We ran PW6B95-D3(BJ)//ωB97X-D3(BJ) on the reaction WO2Cl2(g) + Si2Cl6(g) → WO2(SiCl3)Cl(g) + SiCl4(g) (remark: not checked against measurements) and found that its H(products) − H(reactants) at 298 K is 32.6 kJ/mol.

When an ordered monolayer of the aminosilane C10H16F9NSi (O-H* + R-SiMe2(NMe2) → O-SiMe2R* + HNMe2, R = 1H,1H,2H,2H-perfluorohexyl) on α-quartz SiO2(0001) surface with a geminal silanol density of 9.7 nm⁻² (molecular coverage 3.25 nm⁻², 2 per periodic cell) is calculated with BEEF-vdW on rev-vdW-DF2 geometries (remark: this kind of calculation missed its lab check; such changes were mostly too negative), the WF shift vs. uncoated substrate (flat-band vacuum-level step) is 0.38 eV.

We ran r²SCAN on SiGe:S (F-43m, [S] = 1.5×10²¹ cm⁻³, 6.25% of the Si sublattice) (ordered alloy, periodic neutral dopants on -43m-symmetry sites, pristine r2SCAN cell, no SOC) (remark: not checked against measurements; another form is close in energy, and other methods may prefer it; its carriers are neither clearly free nor bound) and found that its computed mean height above the valence band edge of the impurity band in the forbidden gap is 0.79 eV, its computed bottom of the impurity band in the band gap, measured from the valence band maximum is 0.24 eV, its computed high-energy edge of the impurity band in the forbidden gap, measured from the top of the valence band is 1.00 eV, its electron filling of the in-gap dopant band is 97 %, its in-gap IB weight on S is 13 % and its total projected weight of the in-gap impurity states on S's neighbors is 42 %.

When interstitial N2 in amorphous In-Zn-O (In:Zn = 1:3) (adjacent to a void, where the 0 charge state is an intact N2 molecule with one N coordinated to no cation and the other to Zn at 2.27 Å, EF at the conduction band edge, with respect to gaseous N2) is calculated with DD-PBE0 (remark: a learned potential made the glass; not checked against measurements; without dispersion; one site in one model), the formation energy in charge state 0 is 1.46 eV.

When an ordered monolayer of the phosphonic acid C10H6F17O3P (R-PO(OH)2 → RPO3H* + H*, R = 1H,1H,2H,2H-perfluorodecyl, H* on a surface anion) on clean MgO(100) (molecular coverage 3.79 nm⁻², 2 per periodic cell) is calculated with rev-vdW-DF2 (remark: this kind of calculation missed its lab check; such changes were mostly too negative; protons moved, so the layer isn't quite the equation's product; the molecules pull a cation off the surface, and may etch it), the WF shift vs. uncoated substrate (flat-band vacuum-level step) is 1.59 eV.

When an O atom (bonded to 1 In and 2 Ga; 3.64 Å from the defect) at interstitial H (charge -1; as H on metal; nearest metals Zn at 1.6 Å, Zn at 1.8 Å, Zn at 3.0 Å, Zn at 3.6 Å and Ga at 3.7 Å) in amorphous indium gallium zinc oxide with an atomic ratio of In:Ga:Zn = 3:1:2 is calculated with HSE06 on r2SCAN geometries (remark: such values missed their lab check; a learned potential made the glass; usually not the lowest form at this charge; includes a lasting rearrangement of the glass), the oxygen-17 quadrupolar coupling C_Q is 5.82 MHz.

We ran r2SCAN on HSE06 geometries on the Cu–Na complex (Cu_Zn–Na_Zn) in zincite (zinc(II) oxide) (charge 0, spin 1, about Cs symmetry, nucleus: Cu with 4 O at 1.84 to 1.93 Å, part of the defect and with the most spin) (remark: not checked against measurements) and found that its CQ(⁶³Cu) is 38.9 MHz.

We ran harmonic transition-state theory on RPBE//rev-vdW-DF2 on the breakup of adsorbed Al(N(CH3)2)F into surface-bound AlF and N(CH3)2 fragments on the Al/Ru-terminated (110) face of RuAl and found that its log10 of the forward rate coefficient in s⁻¹ at 200 °C is 5.8, its log10 of the forward rate coefficient in s⁻¹ at 300 °C is 6.9, its log10 of the forward rate coefficient in s⁻¹ at 400 °C is 7.7 and its log10 of the site-normalized backward rate constant in s⁻¹ at unit coverages, 300 °C is 10.2.

When an O atom (of a hydroxyl; neighbours Zn at 2.02 Å (which has 5 O), In at 2.17 Å (6 O), Zn at 2.18 Å (5 O); H at 0.981 Å; 0.98 Å from the defect) at interstitial H (charge +1; as a hydroxyl; nearest metals Zn at 2.4 Å, Ga at 2.4 Å, In at 2.4 Å, Zn at 2.6 Å and In at 2.7 Å) in amorphous indium gallium zinc oxide with an atomic ratio of In:Ga:Zn = 2:1:3 (broadening width 1 eV, energies corrected to reproduce the experimental peak in ZnO) is calculated with LAK with a full core hole on r2SCAN geometries (remark: such values missed their lab check; a learned potential made the glass; includes a lasting rearrangement of the glass), the X-ray absorption onset E_onset at the O K edge (0.25 Mb criterion) is 533.78 eV, the centre of gravity of the oxygen K-edge X-ray absorption spectrum over 528–548 eV is 539.50 eV and the oxygen K-shell absorption peak energy Ep (only peak) is 537.7 eV.

When RuO4 adsorbed on a free monolayer of WS2 (coverage 0.72 per nm², intact) is calculated with r2SCAN+rVV10, the adsorption-induced deformation energy of the surface is 0.00 eV, the molecular deformation energy on adsorption is 0.01 eV, the E_int between the deformed adsorbate and surface is -0.41 eV, the nonlocal dispersion contribution to the adsorption energy is -0.26 eV, the ΔZPE_ads is 0.01 eV and the largest harmonic wavenumber of the adsorbed species is 983 cm^-1.

When the Mg–vacancy complex (Mg_Ga–Vac_As) in zinc-blende gallium(III) arsenide (charge +1, spin 1/2, about C3v symmetry, nucleus: Ga with 4 As at 2.45 to 2.46 Å, 7.8 Å from the atom with the most spin, mean of 6 alike) is calculated with HSE06 (remark: this charge is never the stable one; not fully relaxed; rough, as it's sensitive to the k-mesh; the isotropic part lacks core polarization), the ⁶⁹Ga isotropic hyperfine coupling is 12.7 MHz and the axial hyperfine coupling constant b of ⁶⁹Ga (with A∥ = a + 2b) is 0.41 MHz.

We ran r2SCAN on HSE06 geometries on the B–Mg complex (B_Si–Mg_Si) in 4H-carborundum (S = 1 defect in 4H, Q = -1, occupying two Si_k sites, ~C1 symmetry) (remark: such values missed their lab check; the ground state is unsure; not corrected for spin contamination; D's sign means little) and found that its electron spin dipole-dipole part of the fine-structure parameter D is -2075 MHz and its unsigned ZFS E value (electron spin dipolar term only) is 646 MHz.

We ran binary-encounter-Bethe (BEB) theory on G0W0 levels//ωB97X-D3(BJ) on gaseous Ni(CO)2(N2) (name: dicarbonyl(dinitrogen)nickel) (remark: not checked against measurements) and found that its total electron-impact ionization cross section at 50 eV is 11.4 Å², its total electron-impact ionization cross section at 70 eV is 12.9 Å², its total electron-impact ionization cross section at 100 eV is 13.4 Å², its total electron-impact ionization cross section at 200 eV is 12.1 Å², its total electron-impact ionization cross section at 500 eV is 8.05 Å² and its total electron-impact ionization cross section at 1000 eV is 5.17 Å².

When a Cl atom (in BCl2; bonded to B; one of 2 alike) of reacted BCl3 (split into BCl2F (with F from the slab, with no bond to the surface) and Cl (on Al)) on AlN(10-10), with one F on each top Al and one H on each top N (1.08 nm⁻² coverage) is calculated with r2SCAN ΔSCF on r2SCAN+rVV10 geometries (remark: not checked against measurements; other products may be lower), the EB(Cl 2p3/2) − EB(Cl 2p3/2, Cl bonded to B in BCl3 gas) is -0.46 eV, the Cl 2p3/2 BE shift, initial-state part (reference: Cl bonded to B in gas-phase BCl3) is 0.19 eV and the electronic relaxation part of the chlorine 2p3/2 XPS shift, referenced to Cl attached to B in BCl3 vapour is -0.65 eV.

We ran DD-r2SCAN on a P-for-Se substitution (P_Se) in cubic zinc(II) selenide (lowest-energy configuration for each charge state) (remark: not checked against measurements) and found that its relaxation volume for q = +1, EF at the VBM is 15.4 Å3, its Ω_rel for q = +1 with EF at the conduction-band minimum is 26.6 Å3, its (dE_f/dε_∥)_min over orientations, (001) biaxial strain, tension positive, q = +1, EF = E_VBM is -95 meV/%, its maximum dE_f/dε over defect orientations for biaxial tensile strain in the (001) plane, q = +1, EF at the VBM is 31 meV/%, its strain sensitivity of the defect formation energy under [110] uniaxial tensile stress, signed minimum over orientations (q = +1, Fermi level at VBM) is -54 meV/% and its max. dE_f/dε over orientations (uniaxial stress ∥ [110], tensile ε > 0, q = +1, EF = E_VBM) is 44 meV/%.

When the Hf–Y complex (Hf_Al–Y_Al) in alpha-aluminium oxide [#167] (q = +1) is calculated with r²SCAN (remark: such values missed their lab check), the initial-state O 1s BE shift vs. the perfect crystal (avg. of 3 atoms, 1.6 Å from defect center) is 0.49 eV, the initial-state O 1s BE shift vs. the perfect crystal (avg. of 3 atoms, 2.8 Å from defect center) is 0.07 eV, the initial-state O 1s BE shift vs. the perfect crystal (avg. of 3 atoms, 3.0 Å from defect center) is 0.77 eV and the initial-state O 1s BE shift vs. the perfect crystal (avg. of 3 atoms, 4.4 Å from defect center) is 0.51 eV.

We ran r²SCAN on substitutional W_Si at the coincidence-site interface of C54-structure TiSi2(001) with the (0001) surface of Ru (most stable site, one solute atom per 0.79 nm², matched at 1:3 surface cells, rotated by 29.9°, Ru strained by 2% and 1.4%, with a the shortest axis and c the longest) (remark: an idealized interface, with no sites tried inside the Ru) and found that its minimum W-Si distance from the solute is 2.54 Å, its minimum W-Ti distance from the solute is 2.60 Å, its minimum W-Ru distance from the solute is 2.62 Å, its Q_Bader(W solute) is -0.01 e and its site volume of the W solute from Voronoi tessellation is 13.9 Å3.

We ran r²SCAN on Hf migration by the vacancy mechanism in NbN [P-6m2] (on Nb's site, paired with a vacancy of Nb) and found that its Bader charge on Hf at the saddle point is 1.99 e, its magnetic moment of Hf at the transition state is 0.04 Bohr magnetons, its saddle-point relaxation volume is -0.4 Å3 and its shortest Hf–N separation in the transition-state geometry is 2.21 Å.

When an O atom (bonded to 1 Zn at 1.96 Å, 2 In at 2.10 to 2.16 Å and 1 Ga at 2.14 Å; 5.0 Å from the defect's centre; 6.8 Å into the amorphous In3GaZn2O8 from the interface) at an O vacancy (charge +2; 6.8 Å into the amorphous In3GaZn2O8 from the interface) in a stack of amorphous Al2O3 on amorphous In3GaZn2O8 is calculated with PBEsol ΔSCF on HSE06 geometries (remark: atoms' shifts narrowly missed their lab check; one small model of the interface; includes a wider rearrangement of the stack; an unsure alignment), the ΔBE(O 1s) vs. the interior mean of defect-free amorphous In3GaZn2O8 is 0.09 eV, the oxygen 1s chemical shift excluding final-state screening, referred to the average photoemission line inside the amorphous In3GaZn2O8 film without the defect is 0.15 eV and the final-state term in ΔEB(O 1s), taking the interior mean of the defect-free amorphous In3GaZn2O8 as zero is -0.06 eV.

We ran r2SCAN+rVV10//rev-vdW-DF2 on SiH2Cl2 adsorbed on the N(CH3)2-precovered Si-terminated TaSi2(10-12) surface (3.9 N(CH3)2/nm²) (A = 1.53 nm²) (remark: the same calculation in rev-vdW-DF2 missed its lab check on clean surfaces; an adsorbed state may be short-lived; it may split as it lands; it binds differently on the clean surface) and found that its change in adsorption energy relative to the clean surface (positive = weaker binding) is 0.53 eV.

We ran DD-PBE0 on HSE06 geometries on a Ni-for-Ti substitution (Ni_Ti) in rutile (titania) (charge -2, spin 1, about D2h symmetry, nucleus: O with 2 Ti at 1.86 to 1.87 Å and 1 Ni at 2.05 Å, 2.05 Å from the atom with the most spin, mean of 4 alike) and found that its Fermi contact hyperfine coupling a_iso of ¹⁷O is -19.1 MHz, its axial component of the ¹⁷O hyperfine tensor, (A∥ − A_iso)/2 is -4.23 MHz, its ¹⁷O NQCC is 1.58 MHz and its N↑ − N↓ in the atom's Voronoi cell is 0.043 electrons.

We ran r2SCAN + Landauer transport on Mn substituting for Al at the Σ7 (321)[-111] symmetric tilt grain boundary in CsCl-type NiAl (3.26 solute atoms per nm²) (remark: this method missed its lab check on pure metals' clean boundaries; the functionals differ widely on the added resistance; what a magnetic solute adds depends strongly on the functional; may not be converged) and found that its AR_↑ is 1.25 fΩ m² and its AR_↓ is 1.95 fΩ m².

We ran r2SCAN+rVV10//rev-vdW-DF2 on H2O adsorbed on the Mo(110) surface at an ethylbenzene precoverage of 1.7 nm⁻² (1.75 nm² cell, PhEt: ethylbenzene) (remark: the same calculation in rev-vdW-DF2 missed its lab check on clean surfaces; the search may have missed a lower arrangement of the layer; the clean surface's cell may differ in width) and found that its change in adsorption energy relative to the clean surface (positive = weaker binding) is 0.15 eV.

We ran LC-ωPBE-D3(BJ)/SMD//B3LYP-D4 on the aqueous Al(OH)F(H2O)-NHAl(OH)2(H2O) + HF reaction (Al–N cleavage, AlN cluster model) (3 additional explicit H₂O, etchant at 1 mol L⁻¹, path starting with binding of the new group at the metal center) (remark: this method missed its lab check; the change with temperature is unreliable; the metal has fewer neighbors than in many solids, so may react far more easily than its film; the metal may hold too few waters; ωB97M-V's barriers on metals are below measured ones; forms with a further bridge, which can be much lower, were left out) and found that its log10 of the reaction rate per bond in 1/s from the Eyring equation at 80 °C with 1 M etchant is 3.8.

When the reaction Si-O + NH3 → Si-NH2 + H-O of one molecule with one Si-O bond in amorphous CaMgSi2O6 (at one 1.68 Å bond picked as typical, with the attacked Si bonded to 4 O, and the leaving O to 2 Si and 1 Ca at angles of 89° and 124° to the bond) is calculated with PBE0-D3(BJ) on r2SCAN+rVV10 geometries (remark: a learned potential made the glass; the highest of 2 saddles), the computed Eg (Γ point, TS) is 6.51 eV.

When Na on Ga's site in ZnInGaO4 [R3m] (ordered model, charge -2, no free-carrier scattering, 1e20 defects/cm³) is calculated with PBEsol (partly with r2SCAN force constants) + T-matrix and Boltzmann transport (remark: the same calculation in r2SCAN missed its lab check on dopants that give free carriers; the real, disordered material conducts heat much less well), the average mass-only phonon-defect scattering rate at 1.5 THz is 0.24 ns⁻¹.

When an O atom (bonded to 2 In and 2 Ga; 3.16 Å from the defect) at an O vacancy (charge 0; the missing O was bonded to 3 Ga; nearest metals Ga at 1.4 Å, Ga at 1.6 Å, Ga at 2.3 Å, In at 3.2 Å and In at 3.7 Å) in amorphous In-Ga mixed oxide with a molar In-to-Ga ratio of 1:2 is calculated with LAK on r2SCAN geometries (remark: such values missed their lab check; a learned potential made the glass; includes a lasting rearrangement of the glass), the oxygen-17 quadrupolar coupling C_Q is 3.14 MHz.

When the aqueous cleavage of the Si-O bond of Si(OSi(OH)3)F2-OSi(OH)3 (a cluster model of SiO2) by HF2⁻ (3 further explicit waters, etchant at 1 mol/L, associative path) is calculated with r2SCAN-D4/SMD//B3LYP-D4 (remark: this method missed its lab check), the Gibbs free energy barrier at 25 °C (largest rise from the reactants or any preceding minimum) is 24.8 kJ/mol and the log10 of the reaction rate per bond in 1/s from the Eyring equation at 25 °C with 1 M etchant is 8.4.

When the gas-phase reaction WCl5 + Si(OH)(OSiH3)3 → W(OH)Cl4 + SiCl(OSiH3)3 (second reactant: a molecular model of a lone silanol; surface modeled: silica) is calculated with ωB97X-D3(BJ), the S(products) − S(reactants) at 298 K and 1 bar is 7.3 J/(mol K).

When Ir diffusing interstitially in ruthenium monosilicide [#221] is calculated with PBEsol on r2SCAN geometries (remark: not checked against measurements), the migration barrier in all three dimensions is 0.63 eV, the highest saddle-point energy along the Ir diffusion path relative to bulk Ir is 8.22 eV, the true interstitial energy above the ground-state configuration on a host lattice site is 0.00 eV and the migration barrier for purely interstitial diffusion, without occupying a host lattice site is 0.67 eV.

When an O atom (bonded to 3 In; 2.57 Å from the defect) at interstitial H (charge -1; as H on metal; nearest metals In at 1.9 Å, In at 2.0 Å, In at 2.8 Å, In at 3.0 Å and In at 3.3 Å) in glassy In2O3 is calculated with HSE06 on r2SCAN geometries (remark: such values missed their lab check; a learned potential made the glass; usually not the lowest form at this charge), the oxygen-17 quadrupolar coupling C_Q is 4.36 MHz.

When the first reaction intermediate formed when H3PO4 breaks the Si-O bond of Si(OSiH3)F2-OSiH3 (a model cluster for SiO2) in water (6 further explicit waters, etchant at 1 mol/L, associative path; at this point: adduct) is calculated with ωB97M-V/SMD//B3LYP-D4, the Wiberg bond index of the Si–O bond to the leaving group is 0.64, the IAO atomic charge at the Si centre is 1.94 e and the leaving O atom charge (IAO) is -0.99 e.